Simulation summary

Q: What does HSE06 give for Ba2Sr2PbGeS8 (Pm) (remark: doubtful: it includes the strain energy of another functional's geometry)?
A: The excess enthalpy over a mechanical mixture of P21/m BaSrGeS₄ and P21/m BaSrPbS₄ is 9.700 meV/atom.